Calculated properties

interstitial F in a non-crystalline In-Ga-Zn mixed oxide (In:Ga:Zn = 1:3:6 by moles of metal) / hybrid DFT (HSE06) (remark: a learned potential made the glass; not checked against measurements; a lower hop is often missed; one hop doesn't show how mobile it is) / standard deviation over sites of the lowest single-hop barrier (charge -1, F moves to another place): 0.46 eV
the gas-phase ligand exchange PtF6 + SiH2Cl2 → PtClF5 + SiH2ClF / ωB97X-D3(BJ) / Pt-F distance (reacting bond in the first reactant): 1.82 Å / Pt-F Mayer bond order (reacting bond in the first reactant): 0.93 / Hirshfeld charge on the Pt in the first reactant: 1.05 e / Si-Cl distance (reacting bond in the second reactant): 2.04 Å / Si-Cl Mayer bond order (reacting bond in the second reactant): 1.18 / Hirshfeld charge on the Si in the second reactant: 0.35 e
low quartz (silicon(IV) oxide), Sc on the Si site (Sc_Si), growth conditions chosen to minimise the dopant's formation energy, chemical potentials of -8.22 eV (Sc) and -6.86 eV (Si) referenced to the elements / r2SCAN with HSE06 band edges (remark: not converged with the cell's size; an unsure finite-size correction; not checked against measurements) / formation energy with Fermi level at valence band top (charge +3): 2.38 eV
acid ionization of [Ti(NH3)(H2O)5]³⁺ in water to H⁺ and the conjugate base [Ti(NH3)(OH)(H2O)4]²⁺ / ωB97M-V/SMD//B3LYP-D4 with no outer waters and a literature proton hydration energy (remark: this method missed its lab check; the method's mean absolute error on like measurements is 4.1 log units) / pKa at 25 °C: -7.3 / standard Gibbs energy of reaction at 25 °C: -41.8 kJ/mol
out-diffusion of sulfur at the stepped (10-15) surface of ruthenium, S coverage 1.0 nm⁻², lowest-energy subsurface site (depth ≤ 2.15 Å) → lowest-energy adsorption site / r2SCAN+rVV10 on rescaled rev-vdW-DF2 geometries (remark: not checked against measurements; a host atom moved far off its site; metastable, as a structure with a displaced host atom lies lower; the saddle leads to a state with a displaced host atom) / overall barrier (without zero-point energy): 0.73 eV
tetragonal strontium titanium trioxide in No. 140, Co on the Ti site (Co_Ti), charge 0, spin 1/2, about C1 symmetry, nucleus: Sr with 12 O at 2.68 to 2.83 Å, 3.33 Å from the atom with the most spin / DD-PBE0 on HSE06 geometries (remark: some of the distortion may be the host's own) / quadrupole coupling eQVzz/h of ⁸⁷Sr: -4.29 MHz / net spin on the atom (in its Voronoi cell): 0.002 electrons
rutile TiO2 in P42/mnm, F on O's site next to Mg on Ti's site, charge 0, spin 1/2, about C1 symmetry, nucleus: Ti with 5 O at 1.81 to 2.06 Å and 1 F at 2.09 Å, 2.06 Å from the atom with the most spin / hybrid DFT (HSE06) (remark: this charge is never the stable one) / principal ⁴⁷Ti hyperfine value (smallest in size): 3.34 MHz / principal ⁴⁷Ti hyperfine value (middle in size): 3.85 MHz / principal ⁴⁷Ti hyperfine value (largest in size): 4.21 MHz / core-polarization part of the isotropic ⁴⁷Ti hyperfine coupling: -1.15 MHz
amorphous phase of In-Ga-Zn-O with 1:2:1 cation stoichiometry, Zn atom (neighbours O at 1.94, 1.95, 1.96 and 2.06 Å; nearest metal Ga at 2.98 Å), no defects, quench #7 / DFT (r2SCAN) (remark: not checked against measurements; a learned potential made the glass) / initial-state Zn 1s binding-energy shift (relative to its element's mean in the defect-free film): -0.17 eV
SiO2/4H-SiC(1-100), C atom (bonded to 3 Si at 1.79 to 1.81 Å; 2.8 Å from the defect's centre; 0.8 Å into the 4H-SiC from the interface) at C on Si's site (charge -1; spin moment 1 μB; 2.3 Å into the 4H-SiC from the interface) in a stack / PBEsol ΔSCF on HSE06 geometries (remark: atoms' shifts narrowly missed their lab check; one small model of the interface) / initial-state part of the C 1s shift (relative to the same atom without the defect): -2.02 eV / final-state (screening) part of the C 1s shift (relative to the same atom without the defect): -0.20 eV
aluminium (Al) in No. 225, sulfur atoms randomly occupying aluminum lattice sites, c = 5.8/100 per lattice site / LDA on PBEsol geometries (remark: many defects may have changed form on relaxing) / density of states at the Fermi level: 0.40 states/(eV atom)
alpha-aluminum(III) oxide, As on the Al site (As_Al), neutral charge state / r2SCAN + T-matrix (remark: not checked against measurements) / lowest resonant phonon-scattering frequency (sharp or broad, from the scattering phase shifts): 4.9 THz
β-Si3N4(0001) with 6.0 NH2 and 6.0 NH per nm² and a NH2-for-Cl exchange density of 4.0 nm⁻², one impact of a neutral 25 eV Ar atom, along the surface normal, aiming point 0.1 Å from the uppermost Si atom, trajectory missing H 0.8 Å above the top by 0.53 Å and N at the top by 0.93 Å, 0 K slab, depth d > 0 below the host's highest atom, d < 0 above it / r2SCAN molecular dynamics (remark: the total energy wasn't well conserved; one trajectory, not a mean) / kinetic energy of the slab (at 35 fs): 8.86 eV / kinetic energy of the slab (at 46.2 fs): 6.58 eV / kinetic energy of the slab (at 92.8 fs): 8.79 eV / kinetic energy of the slab (at 107.6 fs): 8.91 eV / kinetic energy of the slab (at 120.8 fs): 9.36 eV / kinetic energy of the slab (at 146.6 fs): 8.01 eV
unsupported 2-cation-layer HfO2 (001) slab cleaved from the tetragonal P42/nmc phase, H2O adsorbed on both surfaces at 2 per 25 Å² each, indexed to lattice parameters 3.6, 3.6 and 5.2 Å / r2SCAN+rVV10 (remark: not checked against measurements; it may have no barrier to the lower form; sensitive to the arrangement of H; only metastable) / spacing between cation layers 1 and 2 (counted from the face with the higher vacuum level): 2.540 Å
4H-carborundum, C-Ga pair (C_i–Ga_Si), 4H polytype, charge 0, spin 1/2, on the quasi-cubic site of Si, about Cs symmetry, nucleus: C with 1 C at 1.28 Å, 2 Si at 1.80 to 1.97 Å and 1 Ga at 2.20 Å, part of the defect and with the most spin, mean of 2 alike / r2SCAN on HSE06 geometries / net spin on the atom (in its Voronoi cell): 0.284 electrons
Al3 Ru2 in No. 139, vacancy-assisted Cr migration, substitutional on the Al site, paired with V_Al / PBEsol on r2SCAN geometries (remark: not checked against measurements; an upper bound; activation energies built on it missed their lab check) / migration barrier (within the (001) plane): 0.94 eV / upper bound on the migration barrier (in all three dimensions): 3.86 eV / top of the highest hop in which the guest moves (above the lowest guest-vacancy pair): 0.94 eV
amorphous-phase GeSe, one N2 molecule, at one cell's bottleneck, in a ring of 8 Ge and 7 Se atoms, centred 2.31 Å from the nearest atom of the undisturbed glass, closest contact N to Ge 2.74 Å / r2SCAN on r2SCAN+rVV10 geometries (remark: not checked against measurements; a learned potential made the glass; bonds of the glass change; a lower path may be missing) / barrier to permeation (highest point of the easiest path through the glass, relative to the free gas): 2.11 eV / barrier to diffusion (highest point of the easiest path through the glass, relative to the lowest site): 1.44 eV
wurtzite GaN in P63mc, Sc on Ga's site next to interstitial N, charge +2, Cs symmetry / HSE06 at r2SCAN's lattice / bond length N-N (at the defect): 1.167 Å
a-Ga-Zn-O (cation ratio Ga:Zn = 1:2), O atom (bonded to 1 Ga and 3 Zn; 3.57 Å from the defect) at interstitial H (charge -1; as a hydroxyl; nearest metals Ga at 2.3 Å, Zn at 2.4 Å, Ga at 2.6 Å, Ga at 2.7 Å and Zn at 2.8 Å) / HSE06 on r2SCAN geometries (remark: such values missed their lab check; a learned potential made the glass; it may ionize in a larger cell; metals trap two of the electrons, and in HSE06 such forms are almost never as stable as charge +1) / quadrupole coupling C_Q of ¹⁷O: -2.53 MHz
monoclinic zirconium(IV) oxide in No. 14, Ir on the Zr site (Ir_Zr), charge +2, spin 3/2, about C1 symmetry, nucleus: Ir with 6 O at 1.87 to 2.01 Å, part of the defect and with the most spin / hybrid DFT (HSE06) (remark: transition-metal guests' couplings missed their lab check; the orbital term is left out, and may be large; the isotropic part lacks core polarization; in a test radical the isotropic part was over 25% off the all-electron value) / axial ¹⁹³Ir hyperfine coupling b (A∥ = a + 2b): 1.24 MHz
reaction SiH4* → SiH3* + H* on Si-terminated PtSi(011) (axes b < a < c) precovered with 5.7 F per nm², simulation cell of 1.58 nm² in the surface plane / harmonic transition-state theory on r2SCAN+rVV10//rev-vdW-DF2 (remark: the same calculation in rev-vdW-DF2 missed its lab check on clean surfaces' barriers; the surface itself rearranges; the layer rearranges into a lower form than its reference; it may split as it lands; the layer has a lower arrangement that the search missed; counts from the reactant's rearranged layer) / log10 of the forward rate constant in s⁻¹ (200 °C): 6.1 / log10 of the forward rate constant in s⁻¹ (300 °C): 7.0 / log10 of the forward rate constant in s⁻¹ (400 °C): 7.6
a-In-Zn-O (cation ratio In:Zn = 1:2), O atom (neighbours Zn at 1.91 Å (which has 4 O), Zn at 1.98 Å (5 O), In at 2.06 Å (3 O); 1.89 Å from the defect) at an O vacancy with one H 4.2 Å away (charge -1; as H on metal; the missing O was bonded to 2 In and 2 Zn; the metals nearest to the vacant site are In at 1.6 Å, Zn at 2.0 Å, Zn at 2.5 Å, In at 3.1 Å and Zn at 3.3 Å) / HSE06 ΔSCF on r2SCAN geometries (remark: not checked against measurements; a learned potential made the glass; it may ionize in a larger cell; metals trap two of the electrons, and in HSE06 such forms are almost never as stable as charge +1; without the cell's charged background, about 0.2 eV higher per unit of positive charge) / core-level O 1s binding-energy shift (relative to its element's mean in the defect-free film): -1.08 eV
the reaction Ir(MeCp)(cod)* → Ir(cyclo[CCH2CH2CHCHCH2CH2CH])(MeCp)* + H* on Ir(111) precovered with 5.6 CO per nm², 1.61 nm² cell, cod: 1,5-cyclooctadiene / harmonic transition-state theory on RPBE//rev-vdW-DF2 (remark: may be too fast, as any rise to the separated fragments isn't counted; the reactant is unbound in this method, so this means little) / log10 of the forward rate constant in s⁻¹ (200 °C): -0.7 / log10 of the forward rate constant in s⁻¹ (300 °C): 1.7 / log10 of the forward rate constant in s⁻¹ (400 °C): 3.5
additional Ta atom in F-doped silica glass (SiOF) with 7% F, charge state +3, EF at midgap, averaged over the lowest-energy site of each cell / HSE06 on r2SCAN geometries (remark: not checked against measurements; the glass is a bond-switching model) / solution energy (against a free Ta atom): -1.03 eV
the reaction MoCl5* → MoCl4* + Cl* on Mo(321) precovered with 7.2 Cl per nm², 1.11 nm² cell / harmonic transition-state theory on optB88-vdW//rev-vdW-DF2 (remark: the same calculation in rev-vdW-DF2 missed its lab check on clean surfaces' barriers; the layer rearranges into a higher form than its reference, and a lower one may exist; the barrier may be too high, as the path starts above the reactants' lowest state; no saddle was found on the path) / log10 of the forward rate constant in s⁻¹ (200 °C): 9.2 / log10 of the forward rate constant in s⁻¹ (300 °C): 9.9 / log10 of the forward rate constant in s⁻¹ (400 °C): 10.4
antiparallel-stacked AlSe bilayer (GaSe structure) in AbbA/CbbC stacking, anion positions in capital letters, lowest atomic plane first / DFT (LDA) (remark: not checked against measurements) / valence band maximum relative to the vacuum above: -5.755 eV / conduction band minimum relative to the vacuum above: -4.170 eV
the transition state of the gas-phase ligand exchange Rh(acac)(cod) + Al(CH3)2Cl → Rh(cod)Cl + Al(acac)(CH3)2, singlet path, step 1 of 2; acac: acetylacetonate, cod: 1,5-cyclooctadiene / ωB97X-D3(BJ) / Rh-O distance (bond that the reaction breaks): 2.11 Å / Rh-O Mayer bond order (bond that the reaction breaks): 0.23 / Al-Cl distance (bond that the reaction breaks): 2.21 Å / Al-Cl Mayer bond order (bond that the reaction breaks): 0.89 / Rh-Cl distance (bond that the reaction forms): 3.39 Å / Rh-Cl Mayer bond order (bond that the reaction forms): 0.11
the gas-phase protolysis SiH2FI + HF → SiH2F2 + HI / CCSD(T)//ωB97X-D3(BJ) / reaction enthalpy at 298 K: -73.2 kJ/mol
Ni(111) with 4.8 Br per nm² on its terrace, etch step *NiBr + *Br → NiBr2(g) (the Ni is an adatom, and takes Br from the terrace), 0.83 nm² cell / RPBE//r2SCAN+rVV10 (remark: not checked against measurements; another form of the site takes a further ligand with no barrier; the open-shell product is less sure) / reaction energy (to the separated products): 0.85 eV
MoP in P-6m2, Bi migration by the vacancy mechanism, on Mo's site, paired with a vacancy of Mo, rich limits set by the pure elements or spontaneous vacancies, ignoring other compounds / PBEsol on r2SCAN geometries (remark: the same calculation in r2SCAN missed its lab check; a structure wasn't relaxed in its final electronic state; a saddle isn't fully relaxed; an upper bound; diffusion in real samples may be far faster) / activation energy of diffusion with equilibrium vacancies (Mo-rich): 6.06 eV / activation energy of diffusion with equilibrium vacancies (P-rich): 4.54 eV
initially bare Rh(100), after adsorbing 10.5 F per nm², removal of one surface atom as Rh(g), 1.15 nm² cell / r2SCAN+rVV10 (remark: not checked against measurements; an upper bound) / removal energy (at the easiest site found, with any ligands taken from the surface): 6.03 eV
Al1 N1 Ti2 in No. 194, O_i migration, highest saddle point for diffusion in the (001) plane, O coordinated by 2 Al and 1 Ti / DFT (r2SCAN) (remark: rough, from a coarse k-mesh) / relaxation volume: 5.0 Å³
acetylacetone (enol) adsorbed on GaAs(100)-(2×2), ending in As-S pairs, coverage 0.78 per nm², intact / rev-vdW-DF2//r2SCAN+rVV10 (remark: not checked against measurements) / adsorption energy (negative if bound): -0.72 eV